Q: What does GGA-PBEsol give for substitutional vanadium on the tantalum site in M-gadolinium tantalate (1 in 4)?
A: The ΔE_sub is 1.89 eV.

Q: What does r²SCAN give for Rh5Pt2 (100) (space group I4/mmm) (6.7 Å film)?
A: The work function is 4.72 eV.